Formula & Space group & System & expt. & Theory & Remark & Enthalpy of formation [eV per atom] \\
\hline
Cr3 Hf2 Mo5 Ta2 & P63/mmc & - & - & DFT (PBE) & - & -0.06 \\
Ag7 In1 O4 & C2/m & - & - & revPBE & doubtful: it includes the strain energy of another functional's geometry & -0.11 \\
Mo1 S4 Ti1 & P-3m1 & - & - & DFT-LDA & - & -1.19 \\
Cu2InGaO4 & P-3m1 & - & - & DFT-LDA & - & -1.36 \\
Cd1 Er1 Hg1 Y1 & F-43m & - & - & PET-OMat-S (machine-learned potential) & - & -0.41 \\
MgHg2N2 & I4/mcm & - & - & DFT (PBE) & - & 1.23 \\
Mo1 O8 V3 & C2/m & - & - & DFT-LDA & doubtful & -2.79 \\
ordered In0.5Ga0.5Se0.5Te0.5 & P-6m2 & - & - & r2SCAN+D3(BJ) & doubtful: it includes the strain energy of another functional's geometry & -0.54 \\
Co1 Ni3 Si8 & P4/mmm & - & - & WC & doubtful: it includes the strain energy of another functional's geometry & -0.47 \\
Ag2 Al2 Co1 & R-3m & magnetic ordering: ferromagnetic & - & LAK & doubtful: it includes the strain energy of another functional's geometry & 0.02 \\
Al1 B2 P3 & Cmcm & - & - & rev-vdW-DF2 & - & 0.09 \\
N3 Sc2 Y1 & P2/m & - & - & DFT (PBE) & - & -1.79 \\
As1 B1 In1 N1 & P-6m2 & - & - & PET-OMat-S+D3(BJ) (machine-learned potential) & - & 0.51 \\
As1 Cl6 Cs2 Cu1 & Fm-3m & - & - & DFT (PBE) & - & -1.19 \\
Ge5 Si1 Ta1 W2 & Cm & - & - & DFT (PBEsol) & - & -0.16 \\
Ti3SiGe4 & P-43m & - & - & DFT (PBEsol) & - & 0.48 \\
Ag4ClI3 & P3m1 & - & - & PBEsol+D3(BJ) & doubtful: it includes the strain energy of another functional's geometry & -0.37 \\
Hf1 Nb1 O6 Sr2 & P4/mmm & - & - & DFT-LDA & doubtful: it includes the strain energy of another functional's geometry & -3.44 \\
ordered Hg0.5Zn0.5S0.25Te0.75 & Pm & - & - & DFT (PBEsol) & - & -0.25 \\
Al2 Bi1 O6 Sc1 & P21/c & - & - & PW91 & doubtful: it includes the strain energy of another functional's geometry & -2.58 \\
rhombohedral LaAlO3 & R-3c & - & formation enthalpy = -3588 kJ/mol for La2Al2O6 (298 K) & SevenNet-l3i5 (machine-learned potential) & - & -3.32 \\
N2 Nb1 Zr1 & I41/amd & - & - & DFT-LDA & - & -1.80 \\
Nb1 Si5 Sn1 W2 & Cm & - & - & DFT (PBE) & doubtful: it includes the strain energy of another functional's geometry & -0.21 \\
Cd1 Se1 & P63/mmc & - & Cd1 Se1 (α (hexagonal), P63mc): formation enthalpy = -136 kJ/mol (298 K) & DFT (PBE) & - & -0.52 \\
I2 P1 Pb1 Sc1 & P-6m2 & - & - & rVV10 & - & -0.68 \\
MgScS2I & I-4m2 & - & - & PET-MAD-S 1.6+D3(BJ) (machine-learned potential) & - & -1.67 \\
Bi3 Co2 Pb1 & Pnnm & - & - & DFT (PBE) & - & 0.26 \\
Au1 Ga1 In2 Sb4 & R3m & - & - & PET-OMat-S (machine-learned potential) & - & -0.04 \\
FeTaS2Se2 & P-6m2 & - & - & rVV10 & - & -0.67 \\
B1 In1 N3 Sc1 & P-3m1 & - & - & DFT (PBE) & - & -0.10 \\
TiPtSe2Te2 & P-3m1 & - & - & DFT (PBEsol) & doubtful: it includes the strain energy of another functional's geometry & -0.73 \\
Ag1 Co1 Si2 & Pmn21 & - & - & DFT (PBE) & - & 0.03 \\